Computed values

According to DFT-PBEsol, antifluorite magnesium plumbide (+1.5% (001) biaxial strain) has an E(ε) − E(0) of 2.961 meV/atom and a mean in-plane stress σ∥ (positive = tensile) of 1.049 GPa. At the HSE03 level, potassium niobate in Pm-3m, cubic (+1.5% shear deformation between [001] and [110]) shows a computed lowest direct band-gap energy E_dir of 3.045 eV. At the DFT-PBE level, VSiC2 in P3m1, trigonal shows an average volume per atom of 11.1 Å³ per atom. According to PW91, zinc-blende SnGe (under uniaxial strain of +1% in the [111] direction) has a computed bandgap of 0.00 eV. According to DFT-PBEsol, Zr2SiGe in Pmmm (on the lattice of Ti2SiGe) has a DOS within ~0.2 eV of EF of 0.358 states/eV per atom and a ⟨vF⟩ of 6.261 10⁵ m/s. At the MACE-MPA-0 (machine-learned potential) level, Sn3C2Ge in P3m1 (remark: without LO-TO splitting) shows a highest Γ-point phonon frequency of 511 cm⁻¹. According to DFT-PBEsol, Zr2Mo2C3Si in P63mc, hexagonal (under uniaxial strain of -3% in the [0001] direction) has a computed bandgap of 0.00 eV. At the DFT-PBE level, gamma-MoC in P-6m2 (at 12 GPa) shows a computed bandgap of 0.00 eV. As measured, MoC (phase not stated) at ambient pressure has a band gap of 0 eV (a metal, no gap). According to PET-OMAD-S (machine-learned potential), MoWGe2 in P21, monoclinic has an average volume per atom of 15.1 Å³ per atom. According to PET-MAD-S 1.6 (machine-learned potential), NbAl5 in P6322 has a lowest ω_opt(Γ) (< 0 if imaginary) of 123.2 cm⁻¹. According to DFT-PBEsol, barium titanate in Amm2, orthorhombic ((001)-plane biaxial strain: -2.4%, cell clamped out of plane) has a lowest ω_opt(Γ) (< 0 if imaginary) of 174.3 cm⁻¹, a direction-averaged optical dielectric constant of 6.379 and a mean long-wavelength refractive index of 2.526. When unstrained BaTiO3 (P4mm) is measured, the electronic permittivity is 5.76 (square of refractive index). When unstrained BaTiO3 (orthorhombic, Amm2) is measured, the refractive index is 2.395 (at 589 nm, least principal value). At the DFT-PBE level, NbSbO5 in Cc, monoclinic (-0.8% (001) biaxial strain) shows an E(ε) − E(0) of 1.367 meV/atom and a mean in-plane stress σ∥ (positive = tensile) of -1.967 GPa. According to PBE+D3, CsKF2 in P4/mmm, tetragonal has a stiffness matrix element C33 of 54.37 GPa and a stiffness matrix element C44 of 8.15 GPa. At the DFT (LDA) level, HfTe2 in P-3m1 (+1% biaxial strain in the (0001) plane) shows a DOS within ~0.2 eV of EF of 0.295 states/eV per atom and a ⟨vF⟩ of 4.869 10⁵ m/s. According to DFT-PBEsol, Pb2MgSSe2 in Immm, orthorhombic (+3% (010) biaxial strain) has an average volume per atom of 26.4 Å³ per atom. At the DFT-PBE level, CoCu in P-6m2, hexagonal shows an average volume per atom of 11.4 Å³ per atom.